First-principles data

crystal & case & functional & remark & relative energy at s = 0.26 Å [meV per 10-atom cell] & relative energy at s = 0.52 Å [meV per 10-atom cell] & relative energy at s = 0.77 Å [meV per 10-atom cell] & relative energy at s = 1.02 Å [meV per 10-atom cell] & relative energy at s = 1.29 Å [meV per 10-atom cell] \\
\hline
monolayer CuGaP2Se6 with a CuInP2S6-type structure & uniform polarization reversal at fixed lattice, starting with the dipole pointing up, s is the path length over all atoms & r2SCAN+rVV10 & not checked against measurements & 16.7 & 45.1 & 69.8 & 85.3 & 89.5 \\